Computed values

According to HSE06-D3(BJ) on r2SCAN+rVV10 geometries, a single N2 molecule on freestanding single-layer 1H-MoS2 with a V_MoS6 vacancy complex (one Mo and all six neighbouring S removed) (remark: r2SCAN+rVV10 missed its lab check on the few such cases measured; the empty opening is metastable; the gas bonds to the opening on its way, and may stay there; the molecule can also react with the sheet; partly strain, at r2SCAN+rVV10's lattice constant; only a gas that has settled in a well meets a barrier) has a ΔE_TS for permeation (vs. free gas) of -0.063 eV.